First-principles data

Compound, Case, Functional, Remark, "Log10 of the reaction probability per collision from the gas (300 °C, if the layer doesn't block it)"
reaction N2H4* → 2 NH2* on Ru(0001) precovered with 3.1 Me-amd per nm², "1.59 nm² cell, Me-amd: N,N'-dimethylacetamidinate", harmonic transition-state theory on r2SCAN+rVV10//rev-vdW-DF2, the same calculation in rev-vdW-DF2 missed its lab check on clean surfaces' barriers; any barrier to entering the layer is left out, -1.5